When an antipolar Pbca HfO₂ (011) slab in vacuum (5 cation layers) (bare slab, Miller indices for a 10.0 × 5.2 × 5.0 Å cell) is calculated with r2SCAN+rVV10 (remark: this method missed its lab check; it may have no barrier to the lower form; only metastable), the cation interlayer relaxation Δd_1,2 vs. bulk (counted from the surface inward, top and bottom averaged) is -5.1 % and the cation interlayer relaxation Δd_2,3 vs. bulk (counted from the surface inward, top and bottom averaged) is -0.5 %.
We ran r2SCAN+rVV10 on a freestanding (010)-oriented ZrO₂ thin film 6 cation layers thick, cut from the ferroelectric orthorhombic Pca2_1 phase (polarization along c, chlorine substituted for oxygen 2:1 on both surfaces, 1 O replaced per surface per 27 Å² cell) (remark: not checked against measurements) and found that its cation interlayer relaxation Δd_1,2 vs. bulk (counted from the surface inward, top and bottom averaged) is -0.6 %, its cation interlayer relaxation Δd_2,3 vs. bulk (counted from the surface inward, top and bottom averaged) is 0.2 % and its cation interlayer relaxation Δd_3,4 vs. bulk (counted from the surface inward, top and bottom averaged) is -0.3 %.
We ran r2SCAN+rVV10 on a free-standing (111) film of 4 cation layers cut from polar orthorhombic (Pca21) Hf0.5Zr0.5O2 (polar axis c, Hf and Zr in alternate planes, 1×2 cell, with 1 × (O²⁻ added on the positive face and O²⁻ taken off on the negative face) per 91 Å² cell) (remark: not checked against measurements) and found that its relaxation of the metal-layer spacing d_1,2 compared with the bulk crystal (first layer on the positive side of the polarization) is 1.5 %, its relaxation of the metal-layer spacing d_2,3 compared with the bulk crystal (first layer on the positive side of the polarization) is -0.2 % and its relaxation of the metal-layer spacing d_3,4 compared with the bulk crystal (first layer on the positive side of the polarization) is -0.1 %.